When trigonal MgAl2SnO6 in #164 is calculated with r²SCAN+D3(BJ), the optical transition energy (median) is 10.77 eV.